formula; symmetry; method; result
cubic Co2Si; Fm-3m, no. 225; DFT-PBEsol; "density of states within about 0.2 eV of the Fermi level 1.440 states/eV per atom; mean Fermi velocity 2.986 10⁵ m/s; spin polarisation near the Fermi level -36.49 %; largest spin moment on one atom 0.262 μB"
monoclinic CaZn2P; Cm, no. 8; DFT (LDA); energy of formation -0.38 eV per atom